Simulation summary

## TiVO4 (P-421m), +1% biaxial strain in the (001) plane
PBEsol results
perpendicular strain ε⊥ along the (001) normal: -0.680 %

## β-P4S5, applied [100]–[010] shear of +1.8%
LAK results
remark: doubtful
reciprocal of the direction-averaged inverse hole effective mass: 1.557 m_0